First-principles data

Pa2O2SeS2 (R-3m, rhombohedral) by r2SCAN + spin-orbit coupling => valence spin splitting 0.00 meV, valence spin splitting coefficient α 0.00 eV Å, conduction spin splitting 0.00 meV, conduction spin splitting coefficient α 0.00 eV Å
In2Sn2Te5 (C2/m, monoclinic) by r2SCAN + spin-orbit coupling => valence spin splitting 0.00 meV, valence spin splitting coefficient α 0.00 eV Å, conduction spin splitting 0.00 meV, conduction spin splitting coefficient α 0.00 eV Å
Ag3In(PO4)2 (C2/m) by r2SCAN + spin-orbit coupling => valence spin splitting 0.00 meV, valence spin splitting coefficient α 0.00 eV Å, conduction spin splitting 0.00 meV, conduction spin splitting coefficient α 0.00 eV Å
Ba5TiN4F2 (Amm2, orthorhombic) by r2SCAN + spin-orbit coupling => valence spin splitting 9 meV, valence spin splitting coefficient α 0.07 eV Å, conduction spin splitting 0.00 meV